DFT results

compound; system; functional; remark; effective activation Gibbs energy at 25 °C (maximum rise above the lowest preceding minimum, reactants included) [kJ/mol]; log10 of the per-bond transition state theory rate in s⁻¹ at 25 °C with 1 M preformed etchant complex
the aqueous oxidation of the Ge-Si bond of Ge(SiH3)(OH)2-SiH3 (a cluster model of SiGe) by H2SO5; 3 further explicit waters, etchant at 1 mol/L, its parts already together, multistep oxidation; ωB97M-V/SMD//B3LYP-D4; "this method missed its lab check; a lower path may exist; ωB97M-V's barriers for Ge and SiGe are far above those from measured etch rates"; 94.3; -3.7
joint attack of aqueous H3PO4 and H3O⁺ on cluster-modeled low-k organosilicate (Si(CH3)(OH)2-OSiH3) with Si-O bond rupture; with 3 extra water molecules treated explicitly, 1 mol L⁻¹ preassembled etchant, via an associative pathway; ωB97M-V/SMD//B3LYP-D4; this method missed its lab check; 75.3; -0.4